{"formula": "WMoGe2Si2", "sg": "Cm", "xc": "AM05", "ΔEf [eV per atom]": -0.34}